DFT results

r²SCAN gives Ga substituting for Zn (site 2 of 3) in Sr2Zn4InAl3 [C222] (1 in 12) a DOS near EF (about ±0.4 eV) of 0.334 states/eV per atom.
PBEsol predicts that ordered Hf0.5Ti0.5N [I41/amd, tetragonal] has a DOS near EF (about ±0.4 eV) of 0.388 states/eV per atom.
r²SCAN gives a neutral Rh vacancy in La4Rh [I41/amd] (30-atom cell) a DOS near EF (about ±0.4 eV) of 1.260 states/eV per atom.
r²SCAN+rVV10 predicts that a vanadium-for-Nb substitution in Nb2In [I4/mmm, tetragonal] (on 1 of 18 sublattice sites) has a DOS near EF (about ±0.4 eV) of 0.809 states/eV per atom.
PBEsol predicts that a Sc-for-Ta substitution (site 2 of 3) in TiTa5Al2C4 [P-3m1, trigonal] (on 1 of 20 sublattice sites) has a DOS near EF (about ±0.4 eV) of 0.289 states/eV per atom.
HSE06 predicts that ZrNi2Al5 [I4/mmm, tetragonal] has a DOS near EF (about ±0.4 eV) of 0.232 states/eV per atom.
AM05 gives an Ag-for-Ni substitution (site 3 of 5) in Ni12ZnSb3 [P4/mmm, tetragonal] (4.17% Ag-doped) a DOS near EF (about ±0.4 eV) of 0.792 states/eV per atom.
HSE06 gives a Cd-for-Al substitution in Sc3Pt2Al [C2/m, monoclinic] (on 1 of 6 sublattice sites) a DOS near EF (about ±0.4 eV) of 0.482 states/eV per atom.
v2-sregTM gives TaNb3V2C3 [P3m1] a DOS near EF (about ±0.4 eV) of 0.507 states/eV per atom.
optPBE-vdW predicts that NaCl-type thorium monocarbide has a DOS near EF (about ±0.4 eV) of 0.482 states/eV per atom.
r²SCAN+D3(BJ) predicts that a Mg-for-In substitution in ordered AuIn0.5Al1.5 [P-4m2, tetragonal] (on 1 of 4 sublattice sites) has a DOS near EF (about ±0.4 eV) of 0.295 states/eV per atom.
mBEEF gives Pt substituting for Al in NiAs-type AlP [P63/mmc] (1 in 18) a DOS near EF (about ±0.4 eV) of 0.103 states/eV per atom.
OFR2 predicts that Be12Mo [I4/mmm, tetragonal] has a DOS near EF (about ±0.4 eV) of 0.163 states/eV per atom.
r²SCAN predicts that Mn3Ge [P63/mmc] has a DOS near EF (about ±0.4 eV) of 0.696 states/eV per atom, a spin polarization near EF of -28.39 % and a maximum local spin moment of 3.549 Bohr magnetons. In experiments on it, the ordered moment is 2 μB (hexagonal, for Mn, neutron diffraction).
HSEsol gives a neutral Cu vacancy (site 1 of 3) in AuCu5 [Cmmm] (36-atom cell) a DOS near EF (about ±0.4 eV) of 0.227 states/eV per atom.
PBEsol predicts that a Cd-for-Ag substitution (site 3 of 3) in Ag6Zn6Sn [C2/m, monoclinic] (on 1 of 12 sublattice sites) has a DOS near EF (about ±0.4 eV) of 0.252 states/eV per atom.
r²SCAN predicts that a neutral Pd monovacancy in Ti4Fe3Pd [P4/mmm, tetragonal] (32-site supercell) (remark: doubtful) has a DOS near EF (about ±0.4 eV) of 0.731 states/eV per atom, a spin polarization near EF of -11.96 %, a cell spin magnetic moment of 4.29 Bohr magnetons and a maximum local spin moment of 1.889 Bohr magnetons.
PBEsol gives an Ag-for-Au substitution (next to 8 Au and 4 Mo) in MoNiAu2 [P4mm, tetragonal] (on 1 of 16 sublattice sites) (remark: doubtful: the cells may differ in a second way, such as a distortion that only some of them made, so their differences needn't come from the stated change) a DOS near EF (about ±0.4 eV) of 0.673 states/eV per atom.
r²SCAN gives a Nb-for-Ir substitution in tetragonal VIr (on 1 of 16 sublattice sites) a DOS near EF (about ±0.4 eV) of 0.871 states/eV per atom.
optPBE-vdW predicts that a neutral Co-on-Ni antisite in TaCo2Ni [P4/mmm] (32-atom cell) has a DOS near EF (about ±0.4 eV) of 0.743 states/eV per atom, a spin polarization near EF of -28.83 %, a cell spin magnetic moment of 6.752 Bohr magnetons and a maximum local spin moment of 0.460 Bohr magnetons.
LDA predicts that In substituting for Al (6-fold site) in Pt2Al3 [P-3m1] (1 in 27) has a DOS near EF (about ±0.4 eV) of 0.197 states/eV per atom.
PBEsol gives a neutral Pt monovacancy (site 1 of 5) in FePt12In3 [P4/mmm, tetragonal] (32-site supercell) a DOS near EF (about ±0.4 eV) of 0.694 states/eV per atom, a spin polarization near EF of 4.00 %, a cell spin magnetic moment of 7.836 Bohr magnetons and a maximum local spin moment of 3.254 Bohr magnetons.
rev-vdW-DF2 predicts that a F-for-O substitution in MgSc2ZrO [P2/m, monoclinic] (on 1 of 6 sublattice sites) has a DOS near EF (about ±0.4 eV) of 0.670 states/eV per atom.
PBEsol+D3(BJ) predicts that a Bi-for-Sn substitution in ordered Sn0.5Si0.5C [R3m, rhombohedral] (on 1 of 7 sublattice sites) has a DOS near EF (about ±0.4 eV) of 0.139 states/eV per atom.